MACE-MPA-0 (machine-learned potential) predicts that Ta8NbV5 (Pm, No. 6) (-2% uniaxial strain along [100]) has a strain-induced change in total energy of 2.185 meV/atom and a uniaxial stress (tension positive) of -2.109 GPa. HISS gives LaDyCu2Si2 (P-3m1, No. 164) a calculated VBM–CBM gap of 0.0 eV. DFT-HSE06 predicts that CsUAuTe3 (Cmcm, No. 63) (remark: doubtful) has a calculated VBM–CBM gap of 1.1 eV. PET-OMat-S (machine-learned potential) predicts that Pd6AlSn (Amm2) (remark: without LO-TO splitting) has a highest optical phonon frequency at Γ of 220 cm^-1. HSE06+D3(BJ) gives Sc2GeAt2 (R-3m, No. 166) a calculated VBM–CBM gap of 0.4 eV. DFT-HSE06 gives Al5NAs3Sb (Cm) a calculated VBM–CBM gap of 0.0 eV. DFT-PBEsol predicts that PdCu2Zn2 (R-3m) has a density of electronic states g(E) within roughly 0.2 eV on either side of the Fermi level of 0.237 states/eV per atom. PET-OMAD-S (machine-learned potential) predicts that In5GaN2As4 (Cm, No. 8) (-3% biaxial strain in the (010) plane) has a strain-induced change in total energy of 15.32 meV/atom and an avg. in-plane stress (+ = tension) of -3.577 GPa. HSE06+D3 predicts that O2ClF (Cc) (remark: doubtful: two programs disagree under rev-vdW-DF2) has a cell volume per atom of 17 Å³/atom. r²SCAN+rVV10 predicts that Fe2B (I4/mcm, No. 140) (+1.2% biaxial strain in the (001) plane) has a magnetic moment of 1.5 Bohr magnetons per atom. Experiment gives unstrained Fe2B (CuAl2 type, I4/mcm) a saturation moment per atom of 1.27 μB. SevenNet-0 (machine-learned potential) predicts that Mg3La2LuN3O3 (C2/m, No. 12) has a lowest zone-centre optic mode frequency (negative when imaginary) of -218.6 cm^-1. DFT-HSE06 predicts that Cs2MoI3Br3 (P-3m1, No. 164) (-1% biaxial strain in the (0001) plane) has a magnetic moment of 0.2 Bohr magnetons per atom. HSE06+D3 predicts that Hf2Sn2S5Se3 (Pm, No. 6) (on the lattice of Hf2Ti2S5Se3) has an average nearest-neighbor distance of 2.542 angstrom and a mean distance between the tin site and the 6 closest atoms of 2.581 angstrom. mTASK predicts that TiS5 (Cmcm, No. 63) has a calculated VBM–CBM gap of 0.0 eV. DFT-PBEsol predicts that AgRu7 (Fm-3m) (remark: doubtful) has a density of electronic states g(E) within roughly 0.2 eV on either side of the Fermi level of 1.216 states/eV per atom. vdW-DF2 gives ZnScBi (P4/nmm, No. 129) a lowest zone-centre optic mode frequency (negative when imaginary) of 52.85 cm^-1. PET-OMat-S (machine-learned potential) gives TaTiRh2 (P4/mmm, No. 123) a cell volume per atom of 16 Å³/atom. DFT-HSE06 gives Ba2HfGeO6 (P4/mmm) a formation energy from the elements of -2.9 eV/atom. MACE-MPA-0 (machine-learned potential) predicts that Ge3Se4 (C2/m, No. 12) (+0.8% biaxial strain in the (010) plane) has a cell volume per atom of 24 Å³/atom. DFT-r2SCAN gives BaAu2GeS2Se2 (P2_12_12, No. 18) a formation energy from the elements of -0.8 eV/atom. HSE06+D3(BJ) predicts that C16H4Cl4P4 (P-1, No. 2) has a calculated direct band gap of 1.875 eV and a hole effective mass (harmonic mean over directions) of 2.058 m_0. GW (G0W0 from HSE06) gives rhombohedral BiAlO3 (R3c) (+1% biaxial strain in the (10-10) plane) a calculated direct band gap of 4.400 eV. DFT (LDA) gives MgMn2Al5 (I4/mmm, No. 139) a magnetic moment of 0.0 Bohr magnetons per atom. DFT-HSE06 gives Sc8Co4SnSb3 (Cm, No. 8) (remark: doubtful: it includes the strain energy of another functional's geometry) a formation energy from the elements of -0.5 eV/atom.